DFT results

Tl₂PbSnTe₄ (space group No. 121) / HSE06 / computed smallest direct band-gap energy E_g,dir 0.95 eV